DFT results

According to r²SCAN, L21 YPd₂In has a r2SCAN electron-phonon resistivity at room temperature in the lowest-resistivity direction of 22.10 uOhm cm, a resistivity anisotropy ρ_max/ρ_min (r2SCAN) of 1, a ρph(77 K) from Ziman's formula with r2SCAN of 4.99 uOhm cm, a r2SCAN phonon-limited TCR at room temperature of 0.34 % per K, a Drude momentum relaxation time at room temperature calculated with r²SCAN of 6.3 fs and an unscreened plasma frequency ωp from the r²SCAN functional of 5.91 eV.
According to r²SCAN, Hf₃N (No. 167) has an atomic volume of 17.3 Å^3/atom.
At the r²SCAN level, Lu₂ZnSe₄ (No. 227) shows a high-frequency dielectric constant ε∞ of 6.92.
According to r2SCAN+rVV10, V3RhH (P42/mmc) has a volumetric mass density of 7.66 g/cc, an energy above the lowest-energy combination of other phases of 55 meV per atom, a cohesive energy of the solid of 4.87 eV per atom and a N(EF) of 0.71 per eV per atom.
At the r2SCAN+rVV10 level, WSeBr4 (P21) shows a volumetric mass density of 5.37 g/cc, an energy above the lowest-energy combination of other phases of 12 meV per atom and a cohesive energy of the solid of 3.35 eV per atom.
At the r²SCAN level, Nb₃O₇Cl (No. 62) shows a volumetric mass density of 4.31 g/cc, an energy above the lowest-energy combination of other phases of -14 meV per atom and a cohesive energy of the solid of 6.44 eV per atom.
At the HSE level, Be2(BO3)(OH)·H2O (P1) shows a computed VBM–CBM gap of 7.49 eV.
According to r²SCAN, Ti₃VSn₂N₂ (No. 156) has an atomic volume of 14.2 Å^3/atom.